Calculated properties

1. Na2CuF4 (sodium copper fluoride) (#14), (0 1 0) face, slab thickness = 4.6 Å: r2SCAN meta-GGA ionization potential 6.18 eV